Co3Pd [P6_3/mmc], spin-restricted; v2-sregTM; calculated band-gap energy: 0.00 eV
V5Pb [Cmmm]; DFT (r2SCAN); calculated band-gap energy: 0.00 eV
BiCuO2 [R-3m]; hybrid DFT (HSE06); calculated band-gap energy: 1.70 eV
Rb4CuAgP2 [C2/m], ordered C2/m structure with 33% unlike-atom pairs; DFT (PBEsol); calculated band-gap energy: 1.00 eV
MoCrPt6 [P4/mmm], (100)-plane biaxial strain: +3%; DFT-LDA; calculated band-gap energy: 0.00 eV
Rh4Ga3Ge [R3]; hybrid DFT (HSE06); calculated band-gap energy: 0.00 eV
Ta5Fe4Cu [P4/mmm], on the lattice of Hf5Fe4Cu; HSEsol; calculated band-gap energy: 0.00 eV
WSBr4 [P-1]; HSE06+D3(BJ); calculated band-gap energy: 2.14 eV